Calculated properties

Crystal  Symmetry  Case  Method  Remark  Result
cubic In2O3  -  complex of fluorine in an interstitial position and an indium vacancy, on In bonded to 6 O at 2.19 Å on average, magnetization 2 μB per cell at charge 0 and 1 μB per cell at charge -1  DD-r2SCAN  the same atoms are lower as another defect; one charge is never the lowest (negative U)  ΔQ (0/-1) 3.87 amu^½ Å; largest single-atom relaxation between charge states 0 and -1 0.43 Å
diamond cubic Si  #227  complex of a substitutional tellurium atom and a substitutional carbon atom, spin magnetic moments of 1 and 0 μB in charge states +1 and 0, respectively  HSE06 hybrid DFT  -  ΔQ (+1/0) 0.90 amu^½ Å; largest single-atom relaxation between charge states +1 and 0 0.08 Å